- tetragonal CuTl2PSe2 [I-4m2, tetragonal]: DFT (r2SCAN) volume per atom 26 A^3/atom